Computed values

Crystal & Case & Method & Result \\
\hline
gaseous InMe2(hfac)⁺ & doublet, cation of: (hexafluoroacetylacetonato)dimethylindium & ωB97X-D3(BJ) & shortest In-C distance (center to ligand) 2.102 Å; longest In-C distance (center to ligand) 2.476 Å; In-O distance (center to ligand) 2.074 Å; C-In-C angle 106 degrees; smallest C-In-O angle 94 degrees; largest C-In-O angle 133 degrees \\
gaseous InMeEt⁺ & singlet, cation of: ethyl(methyl)indium & ωB97X-D3(BJ) & shortest In-C distance (center to ligand) 2.087 Å; longest In-C distance (center to ligand) 2.103 Å; C-In-C angle 179 degrees \\
gaseous InMe(iPr)⁺ & singlet, cation of: isopropyl(methyl)indium & ωB97X-D3(BJ) & shortest In-C distance (center to ligand) 2.088 Å; longest In-C distance (center to ligand) 2.120 Å; C-In-C angle 179 degrees \\
gaseous In(MeCp)Me⁺ & singlet, cation of: methyl(methylcyclopentadienyl)indium & ωB97X-D3(BJ) & shortest In-C distance (center to ligand) 2.091 Å; longest In-C distance (center to ligand) 2.365 Å; C-In-MeCp angle 178 degrees \\
gaseous InMe2(CH2SiMe3)⁻ & doublet, anion of: dimethyl(trimethylsilylmethyl)indium & ωB97X-D3(BJ) & shortest In-C distance (center to ligand) 2.227 Å; longest In-C distance (center to ligand) 2.247 Å; smallest C-In-C angle 107 degrees; largest C-In-C angle 112 degrees \\
gaseous InMe2(CH2tBu) & - & PBE0-D3(BJ) & shortest In-C distance (centre to ligand) 2.167 Å; longest In-C distance (centre to ligand) 2.178 Å; intrinsic atomic orbital charge on the central In 0.96 e; Bader charge on the central In 1.22 e \\